DFT results

Task: estimate the r²SCAN result for ZrN (zirconium(III) nitride) [Fm-3m] (in uniaxial strain normal to (111), lateral lattice held).
Answer: Zr-N bond length (most elongated bond of this type) under a tensile strain of 15% 2.413 angstrom